Simulation summary

YMoO3 (Pnma) by r²SCAN+U => energy of the lowest non-altermagnetic order relative to the lowest altermagnetic order 3.8 meV per magnetic atom, average AM spin splitting 0.023 eV, maximal altermagnetic spin-splitting energy 0.17 eV
orthorhombic ferric titanate (Fe<sub>2</sub>TiO<sub>5</sub>) (Cmcm, No. 63) by r²SCAN+U => energy of the lowest non-altermagnetic order relative to the lowest altermagnetic order -89.9 meV per magnetic atom
hexagonal Mn<sub>2</sub>Sn<sub>3</sub>O<sub>8</sub> (P6<sub>3</sub>mc, No. 186) by r²SCAN => energy of the lowest non-altermagnetic order relative to the lowest altermagnetic order -1.3 meV per magnetic atom
CeCo9Ge4 (I4/mcm) by r²SCAN => energy of the lowest non-altermagnetic order relative to the lowest altermagnetic order -48.3 meV per magnetic atom
CaV4O6 (P21/m) by r²SCAN+U => energy of the lowest non-altermagnetic order relative to the lowest altermagnetic order -138.8 meV per magnetic atom
monoclinic gadolinium molybdate (Gd<sub>2</sub>Mo<sub>3</sub>O<sub>12</sub>) (C2/c, No. 15) by r²SCAN+U => energy of the lowest non-altermagnetic order relative to the lowest altermagnetic order 0.0 meV per magnetic atom
MnSn2O6 (P42/mnm) by r²SCAN => energy of the lowest non-altermagnetic order relative to the lowest altermagnetic order -6.4 meV per magnetic atom
orthorhombic NaGdTiO<sub>4</sub> (Pbcm, No. 57) by r²SCAN+U => energy of the lowest non-altermagnetic order relative to the lowest altermagnetic order -0.2 meV per magnetic atom
monoclinic LiVF<sub>5</sub> (C2/c, No. 15) by r²SCAN+U => energy of the lowest non-altermagnetic order relative to the lowest altermagnetic order -1.5 meV per magnetic atom
monoclinic SrV<sub>4</sub>O<sub>8</sub> (P2<sub>1</sub>/c, No. 14) by r²SCAN+U => energy of the lowest non-altermagnetic order relative to the lowest altermagnetic order -22.5 meV per magnetic atom